Simulation summary

We ran HSE06 on bromine chloride (BrCl) (space group P3₁21, No. 152) and found that its calculated band gap is 2.52 eV.
We ran HSE06 on Li₂PbSe₂ (space group P3̄m1, No. 164) and found that its calculated band gap is 2.16 eV.
When mercurous perrhenate (HgReO₄) (space group P2₁/c, No. 14) is calculated with r2SCAN+rVV10, the calculated band gap is 2.94 eV.
We ran r²SCAN on BaPdP (space group P-6m2) and found that its calculated band gap is 0.00 eV.
When Cs₂PdI₃Cl₃ (space group R3m, No. 160) is calculated with HSE06, the calculated band gap is 1.06 eV.
We ran HSE06 on Rb₂K₂BeAs₂ (space group R3̄m, No. 166) and found that its calculated band gap is 1.38 eV.
We ran G0W0 with spin-orbit coupling on tristrontium tungstate (Sr₃WO₆) (space group R3̄, No. 148) and found that its calculated band gap is 5.12 eV.
We ran r2SCAN+rVV10 on PdP₄S₃ (space group I4̄3m, No. 217) and found that its calculated band gap is 1.24 eV.
We ran DD-r2SCANH with spin-orbit coupling on beta-Mg3As2 (space group P-3m1) and found that its calculated band gap is 1.85 eV. When Mg3As2 (cubic, Ia-3) is measured, the band gap is 2.6 eV.
We ran HSE06 on AuGeAs₂Te₅ (space group P2/m, No. 10) and found that its calculated band gap is 0.21 eV.
When wurtz-kesterite Ag₂ZnSiS₄ is calculated with HSE06, the calculated band gap is 3.00 eV. Experimentally, it has a band gap of 3.28 eV (monoclinic, direct).
We ran r²SCAN on strontium indium oxide (SrIn₂O₄) (space group Pnma, No. 62) and found that its calculated band gap is 2.59 eV. Experimentally, it has a band gap of 3.6 eV (tunnel structure).